Calculated properties

Calculations on the reaction OH(surface) + HCl(g) → Cl(surface) + H2O(g) on rearranged configuration of the OH-covered amorphous InGaZnO4 surface after exchange of 1.7 OH groups per nm² for Cl (1.16 nm² cell) with HSE06//r²SCAN+rVV10 (remark: not checked against measurements; one patch of a glass that a learned potential made) yield a mean differential reaction energy over the range from zero to this coverage of -0.81 eV and an interval-averaged reaction energy (coverage from 0.9/nm² to the current coverage) of -0.67 eV.
Calculations on the reaction O(surface) + Cl2(g) → 2 Cl(surface) + 1/2 O2(g) on initially bare amorphous Al2O3, after replacing 5.4 O per nm² by 2 Cl each (1.11 nm² cell) with r²SCAN+rVV10 (remark: not checked against measurements; a rebuilt layer, which a real surface needn't reach; one patch of a glass that a learned potential made) yield a mean differential reaction energy over the range from zero to this coverage of -0.26 eV.
With RPBE//r²SCAN+rVV10, we obtain for the reaction Cl(surface) + 1/2 F2(g) → F(surface) + 1/2 Cl2(g) on Si0.5Ge0.5(100)-(2×1) with one Cl on each dimer atom, after exchanging 3.3 Cl per nm² for F (1.23 nm² cell) (remark: r2SCAN+rVV10 missed its lab check on metals; one random arrangement of the alloy) a mean differential reaction energy over the range from zero to this coverage of -2.04 eV.
With r²SCAN+rVV10, we obtain for the reaction HCl(g) → Cl(surface) + 1/2 H2(g) on Cl-adsorbed Al(111) (θ = 4.8 Cl/nm², initially adsorbate-free surface) (0.83 nm² cell) (remark: this method missed its lab check; a rebuilt layer, which a real surface needn't reach) a mean differential reaction energy over the range from zero to this coverage of -1.31 eV.
Calculations on the reaction HCl(g) → HCl(surface, split or whole) on HCl-treated bixbyite Y2O3(111) (bare before treatment, 1.5 HCl/nm² adsorbed) (1.94 nm² cell) with r²SCAN+rVV10 (remark: not checked against measurements) yield a mean differential reaction energy over the range from zero to this coverage of -3.40 eV and an interval-averaged reaction energy (coverage from 0.5/nm² to the current coverage) of -3.33 eV.
With RPBE//r²SCAN+rVV10, we obtain for the reaction HI(g) → I(surface) + 1/2 H2(g) on I-adsorbed Ir(111) (θ = 3.9 I/nm², initially adsorbate-free surface) (0.76 nm² cell) (remark: r2SCAN+rVV10 missed its lab check) a mean differential reaction energy over the range from zero to this coverage of -1.17 eV.
With rev-vdW-DF2//r²SCAN+rVV10, we obtain for the reaction HBr(g) → Br(surface) + 1/2 H2(g) on TiN (100) surface, bare before adsorption, with 16.8 × 10¹⁴ Br atoms/cm² adsorbed (0.71 nm² cell) (remark: not checked against measurements; a rebuilt layer, which a real surface needn't reach; the slab may be too thin) a mean differential reaction energy over the range from zero to this coverage of -0.51 eV.
Calculations on the reaction F(g) → F(surface) on InP (110) surface, bare before adsorption, with 5.4 × 10¹⁴ F atoms/cm² adsorbed (1.47 nm² cell) with rev-vdW-DF2//r²SCAN+rVV10 (remark: r2SCAN+rVV10 missed its lab check on metals; a rebuilt layer, which a real surface needn't reach) yield a mean differential reaction energy over the range from zero to this coverage of -4.46 eV.
Calculations on the reaction HF(g) → F(surface) + 1/2 H2(g) on germanium (100) surface, initially bare with p(2×2) buckled dimers, with 6.3 × 10¹⁴ F atoms/cm² adsorbed (1.28 nm² cell) with RPBE//r²SCAN+rVV10 (remark: r2SCAN+rVV10 missed its lab check on metals) yield a mean differential reaction energy over the range from zero to this coverage of -0.59 eV.
With RPBE//r²SCAN+rVV10, we obtain for the reaction O(surface) + 1/2 S2(g) → S(surface) + 1/2 O2(g) on originally bare m-HfO2(-111) slab with 3.1 S atoms/nm² substituted on O sites (1.31 nm² cell) (remark: not checked against measurements) a mean differential reaction energy over the range from zero to this coverage of 1.62 eV.
Calculations on the reaction NH2(surface) + HBr(g) → Br(surface) + NH3(g) on (0001) surface of AlN, three quarters of its topmost aluminum atoms capped by NH2 and the remainder by NH3, after exchanging 9.0 NH2 per square nanometer for bromine (1.00 nm² cell) with rev-vdW-DF2//r²SCAN+rVV10 (remark: not checked against measurements; a rebuilt layer, which a real surface needn't reach; the polar slab has an unscreened field) yield a mean differential reaction energy over the range from zero to this coverage of -0.40 eV and an interval-averaged reaction energy (coverage from 6.0/nm² to the current coverage) of 0.03 eV.
With HSE06//r²SCAN+rVV10, we obtain for the reaction HCl(g) → HCl(surface, split or whole) on hydroxylated β-Ga2O3(010) surface (initially 5.8 terminal OH nm⁻² and 5.8 bridging OH nm⁻²) at an adsorbed HCl coverage of 0.7 nm⁻² (1.37 nm² cell) (remark: not checked against measurements) a mean differential reaction energy over the range from zero to this coverage of -1.22 eV.